With RPBE ΔSCF on r2SCAN+rVV10 geometries, we obtain for a surface Mo atom (bonded to O and 10 Mo, and to Co of the adsorbate; 1.1 Å below the adsorbate-free surface's top heavy atom) beside reacted dicobalt hexacarbonyl tert-butylacetylene (rearranged) on Mo(110), with half a layer of O in threefold hollows (2×1) (coverage 0.55 per nm²) (remark: its lab check passed, but had no case like this; other products may be lower) a Mo 3d5/2 binding energy (referenced to the Fermi level, calibrated to one measured line) of 228.01 eV and a Mo 3d5/2 BE shift from the substrate signal of 0.12 eV.

With r2SCAN ΔSCF on r2SCAN+rVV10 geometries, we obtain for a Mo atom (bonded to O and 4 Cl) of intact adsorbed MoOCl4 on bare Ge(100) slab with p(2×2) dimer buckling (θ = 0.78 nm⁻²) (remark: its lab check passed, but had no case like this; its calibration, in a metal, may not carry over; at best metastable, as a reacted form is lower; less sure, as electrons probably drifted into a level that the hole pulls down; less sure for a transition metal in a compound) a Mo 3d5/2 core ionization energy (relative to the vacuum level of the surface with no adsorbate, calibrated using one experimental peak) of 235.05 eV.

Calculations on a Mo atom (bonded to 1 O at 2.47 Å, 1 Cl at 2.48 Å and 9 Mo at 2.53 to 3.23 Å; bonded to the added Cl; in the electrode's outer plane) at interstitial Cl (2.2 Å into the amorphous Al2O3 from the electrode's outer plane) in a stack of Mo(110)/a-Al₂O₃/Mo(110) stack with 6.2 extra O atoms per nm² with r2SCAN ΔSCF (remark: atoms' shifts narrowly missed their lab check; one small model of the interface; the stack has a lower, rebuilt form; includes a wider rearrangement of the stack) yield a Mo 3d5/2 BE (vs. E_F, calibrated to one measured line) of 227.90 eV and a Mo 3d CLS vs. the average BE in the defect-free electrode interior of -0.17 eV.

Calculations on a Mo atom (in Cl4Mo; bonded to 4 Cl, and to 2 Ag of the surface) of the adsorbed product of the step MoCl5 → MoCl4* + Cl* on pristine Ag(111) (θ = 0.87 nm⁻²) with RPBE ΔSCF on r2SCAN+rVV10 geometries (remark: its lab check passed, but had no case like this; may be in another magnetic state; its calibration, in a metal, may not carry over; the product may have lower forms; less sure for a transition metal in a compound) yield a Mo 3d5/2 binding energy (referenced to the Fermi level, calibrated to one measured line) of 227.02 eV.